{"formula": "C20H16FeN6O10", "sg": "P-1", "xc": "r²SCAN+rVV10", "theoretical energy gap [eV]": 0.6}
{"formula": "Ba5Sr", "sg": "Cmmm", "xc": "DFT-r2SCAN", "theoretical energy gap [eV]": 0.0}